Computed values

At the DFT-HSE06 level, monoclinic CuCoRhF<sub>6</sub> (space group Pc) shows a computed minimum vertical gap between the valence and conduction bands of 0.12 eV.
According to r2SCAN+rVV10, monoclinic BiPdScSe<sub>3</sub> (space group P2<sub>1</sub>/m) has a per-atom electron population of the occupied Se(4p) states of 4.6 and a normalized first moment of the occupied Se 4p projected density of states about the VBM of -2.85 eV.